Calculated properties

W_3 cluster on the clean m-ZrO2(-111) surface, lowest heaped or upright form
functional: r2SCAN+rVV10
shortest W-W distance within the cluster: 2.28 Å
shortest distance to a surface O atom: 2.09 Å
net Bader charge on the cluster: 0.69 e
net Hirshfeld spin moment on the cluster: 0.0 μB
adhesion energy against the free cluster frozen in this shape (positive if bound): 5.98 eV

W_2 cluster on the buckled-dimer p(2×2) reconstruction of clean Si0.5Ge0.5(100), lowest form found, including any reaction with the surface
functional: r2SCAN+rVV10
remark: it reacts with the surface, and a lower structure may well be missing
shortest W-W distance within the cluster: 2.87 Å
shortest distance to a surface Si atom: 2.40 Å
net Bader charge on the cluster: 0.54 e
net Hirshfeld spin moment on the cluster: 0.0 μB
adhesion energy against the free cluster frozen in this shape (positive if bound): 10.29 eV

W_5 on clean RuAl(110), lowest flat-lying form
functional: DFT (PBEsol)
shortest W-W distance within the cluster: 2.40 Å
shortest distance to a surface Ru atom: 2.41 Å
net Bader charge on the cluster: -0.31 e
net Hirshfeld spin moment on the cluster: 0.0 μB
adhesion energy against the free cluster frozen in this shape (positive if bound): 18.85 eV